Ta2Te3, selenium substituting for tellurium (site 1 of 3) in a sheet, 1 in 18 / HSE06 hybrid DFT / substitution energy: -0.68 eV
BaAg2Zn2 (space group I4/mmm), (100)-oriented surface, 4.7 Å film / r2SCAN meta-GGA (remark: doubtful) / density of states within about 0.2 eV of the Fermi level: 0.477 states/eV per atom
Zr3Ir2RhIn3 (space group P-62m) / r2SCAN+SOC (remark: doubtful: it includes the strain energy of another functional's geometry) / formation energy: -0.76 eV/atom
Sc2FeAg (space group P4/mmm) / r2SCAN meta-GGA / density of states within about 0.4 eV of the Fermi level: 0.474 states/eV per atom
Al2SnSe (space group I-42d) / HSE03 / volume: 26.9 Å³/atom
LaW8C9 (space group R3m), close pair / HSE06 hybrid DFT / density of states within about 0.4 eV of the Fermi level: 0.227 states/eV per atom
Pd2AuIn (space group P4/mmm), cadmium substituting for gold, 1 in 8 / SCAN+rVV10 / density of states within about 0.4 eV of the Fermi level: 0.222 states/eV per atom
V2IrTe6 (space group C2/m), (110) surface, 7.7 Å film / HSEsol / computed band gap: 0.00 eV
Zr4CrZn3 (space group P4/mmm) / r2SCAN meta-GGA / computed band gap: 0.00 eV
V3Cu (space group Cmmm), (010)-oriented surface, 9.7 Å film / DFT (PBEsol) / work function: 4.54 eV
LaAuSi (space group P63mc) / HSE06 hybrid DFT / density of states within about 0.4 eV of the Fermi level: 0.370 states/eV per atom
Al2AsSb (space group R-3m) / DFT (PBEsol) / elastic constant C13: 54.02 GPa / elastic constant C33: 127.7 GPa / elastic constant C44: 34.46 GPa / Poisson's ratio (Hill average): 0.320 / longitudinal speed of sound in a polycrystal: 4.837 km/s / transverse speed of sound in a polycrystal: 2.489 km/s